First-principles data

According to r2SCAN+rVV10, FrTaCl6 (space group C2/c) has a distance to the next valence band of 0.00 eV.
At the DFT-r2SCAN level, ordered Ba0.5Sr0.5SO4 (space group P-3m1) shows a gap slope with pressure of 17.9 meV/GPa, a computed gap slope with log volume of -0.95 eV, a computed least direct gap slope with log volume of -0.95 eV and a hydrostatic bulk modulus of 52.9 GPa.
At the DFT-r2SCAN level, Ti3Co4In (space group P4/mmm) shows an electrons per atom (filled shells, Ti 3d) of 2.9, a band centre from the Fermi level (filled shells, Ti 3d) of -2.27 eV, an electrons per atom (filled shells, Co 3d) of 7.8, a band centre from the Fermi level (filled shells, Co 3d) of -2.30 eV, an electrons per atom (filled shells, In 5s) of 1.2 and a band centre from the Fermi level (filled shells, In 5s) of -6.88 eV.
At the DFT-HSE06 level, KCaBeCl5 (space group C2/c) shows a computed least direct gap of 7.10 eV and a computed band gap with spin-orbit coupling of 7.09 eV.